First-principles data

Crystal, System, Method, Remark, Reaction energy at infinite separation of the adsorbed species [eV]
reaction CH3C(CH2)C(CH2)(CH3)O* → dmbd* + O* on Ru(10-11), "dmbd: 2,3-dimethylbutadiene", rev-vdW-DF2, not checked against measurements, -1.16
ALD surface step N2H4* + O* → NH2NH* + OH* on Mo(110) with 6.2 nm⁻² of preadsorbed O, 1.12 nm² surface supercell, optB88-vdW//rev-vdW-DF2, not checked against measurements, -0.50